Computed values

According to PBEsol, Mg₂PdAu₈ (001) [C2/m, #12] (18.6 Å thin film) has a surface energy of 1.30 J/m². At the PET-MAD-S 1.6 (machine-learned potential) level, the (10-11) surface of Y4Rh2Au [R-3m] (8.2 Å film) shows a surface energy of 1.01 J/m². At the HISS level, the (001) surface of LaPtGe2 [Cmcm] (4.4 Å film) (remark: doubtful: it includes the strain energy of another functional's geometry) shows a surface energy of 1.20 J/m². At the LDA level, V₂RhC (11-20) [P6₃/mmc, #194] (7.1 Å thin film) (remark: doubtful: it includes the strain energy of another functional's geometry) shows a surface energy of 3.43 J/m². At the r²SCAN level, barium disilicide (001) [P4₃32, #212] (5.0 Å thin film) shows a surface energy of 0.74 J/m². At the PET-OMat-S (machine-learned potential) level, V₅Al₂ (100) [C2/m, #12] (13.7 Å thin film) shows a surface energy of 2.37 J/m². At the PBEsol level, Pd₈In (110) [I4/mmm, #139] (5.9 Å thin film) shows a surface energy of 1.90 J/m². According to PBEsol, the (10-10) surface of Ti2CoGa3 [P63/mmc] (4.3 Å film) has a surface energy of 1.70 J/m². At the PBEsol level, Ba₂AuCu (010) [Amm2, #38] (4.5 Å thin film) shows a surface energy of 0.54 J/m². According to WC, Pb₂SSe (100) [Pmn2₁, #31] (8.6 Å thin film) (remark: doubtful: it includes the strain energy of another functional's geometry) has a surface energy of 0.34 J/m². According to LDA, Cd₄ZnS₄Se (100) [Imm2, #44] (8.1 Å thin film) (remark: doubtful: it includes the strain energy of another functional's geometry) has a surface energy of 0.50 J/m². According to SevenNet-0 (machine-learned potential), Ag₂PdSnF₈ (110) [P-1, #2] (3.7 Å thin film) (remark: doubtful) has a surface energy of 0.09 J/m².